Simulation summary

Co5Cu2 (C2/m); r²SCAN; total magnetic moment per atom 1.31 μ_B/atom
rhombohedral Al4CoRh2Ir(10-10) slab (R-3m), 4.8 Å film; r²SCAN; total magnetic moment per atom 0.18 μ_B/atom